First-principles data

According to r2SCAN+rVV10, CsBa2At5 (space group Immm) has a ΔH_f of -1.73 eV per atom.